Computed values

4H-silicon carbide, F on the C site complexed with Ti on the Si site, most stable geometry for each charge state by DD-r²SCAN (remark: not checked against measurements) → lowest eigenvalue of the elastic dipole tensor in charge state 0 (positive for lattice expansion) 2.1 eV, second-largest principal component of the elastic dipole tensor for charge state 0 (positive if the defect expands the lattice) 4.6 eV, highest principal component of the elastic dipole tensor, P_max (charge state 0, positive for expansion of the host) 35.5 eV
sapphire (alumina), C on the Al site complexed with Y on the Al site, most stable geometry for each charge state by HSE (remark: the supercell may bias an open shell's anisotropy; not checked against measurements) → lowest eigenvalue of the elastic dipole tensor in charge state 0 (positive for lattice expansion) 13.9 eV, second-largest principal component of the elastic dipole tensor for charge state 0 (positive if the defect expands the lattice) 21.2 eV, highest principal component of the elastic dipole tensor, P_max (charge state 0, positive for expansion of the host) 30.2 eV
alpha-gallium nitride, Mn on the Ga site complexed with Si on the Ga site, most stable geometry for each charge state by DD-r²SCAN (remark: the pair may not be bound; not checked against measurements) → lowest principal value of the defect elastic dipole, q = +2, Fermi energy at the valence-band maximum (expansion positive) -12.5 eV, intermediate principal component of the defect elastic dipole in charge state +2, Fermi energy at the valence-band maximum, positive for a defect that expands the host -5.5 eV, largest elastic dipole eigenvalue at charge +2, Fermi energy at the valence-band maximum (positive if the lattice expands) 1.3 eV
ordered Hf0.5Zr0.5O2 (Pc, monoclinic), Sc on the Hf site complexed with the O vacancy, chemically ordered alloy, most stable configuration at every charge state by DD-r²SCAN (remark: the supercell may bias an open shell's anisotropy; not checked against measurements) → lowest eigenvalue of the elastic dipole tensor in charge state 0 (positive for lattice expansion) -3.6 eV, second-largest principal component of the elastic dipole tensor for charge state 0 (positive if the defect expands the lattice) 0.1 eV, highest principal component of the elastic dipole tensor, P_max (charge state 0, positive for expansion of the host) 1.9 eV
cubic diamond (carbon), substitutional Al dopant complexed with a substitutional N dopant, most stable geometry for each charge state by r²SCAN → lowest eigenvalue of the elastic dipole tensor in charge state 0 (positive for lattice expansion) 24.8 eV, second-largest principal component of the elastic dipole tensor for charge state 0 (positive if the defect expands the lattice) 27.8 eV, highest principal component of the elastic dipole tensor, P_max (charge state 0, positive for expansion of the host) 27.8 eV
HfO2 (Pca21), Al on Hf's site next to Ti on Hf's site, in its lowest form at each charge by DD-r²SCAN (remark: not checked against measurements) → lowest principal value of the defect elastic dipole, q = -1, Fermi energy at the valence-band maximum (expansion positive) -16.6 eV, intermediate principal component of the defect elastic dipole in charge state -1, Fermi energy at the valence-band maximum, positive for a defect that expands the host -5.7 eV, largest elastic dipole eigenvalue at charge -1, Fermi energy at the valence-band maximum (positive if the lattice expands) -0.3 eV
monoclinic zirconia (P21/c, monoclinic), Ge on the Zr site complexed with Ti on the Zr site, most stable geometry for each charge state by DD-r²SCAN (remark: not checked against measurements) → lowest principal value of the defect elastic dipole, q = -2, Fermi energy at the valence-band maximum (expansion positive) -1.7 eV, intermediate principal component of the defect elastic dipole in charge state -2, Fermi energy at the valence-band maximum, positive for a defect that expands the host 5.2 eV, largest elastic dipole eigenvalue at charge -2, Fermi energy at the valence-band maximum (positive if the lattice expands) 12.3 eV